DFT results

1. ordered In₀.₄Ga₀.₆As (R3m), (112̄0) slab, 4.1 Å thick film: GGA-PBE E_vac − E_CBM 3.6 eV
2. CoCuGeSi (Pmc2₁), (010) slab, 5.7 Å thick film: GGA-PBEsol N(E) within ~0.2 eV of E_F 0.761 states/eV per atom
3. silica (C222₁), (110) slab, 8.8 Å thick film: PET-OMat-S (machine-learned potential) surface energy σ 1.5 J m-2; vs expt.: SiO2 (amorphous): mean surface energy 0.27 J/m² (surface enthalpy)
4. magnesium oxide (P4₂/mnm): GGA-PBE highest phonon frequency at q = 0 for the cell used in the calculation 602.3 cm-1